r²SCAN gives PdAsH (space group Imma) an enthalpy of formation of -0.08 eV per atom.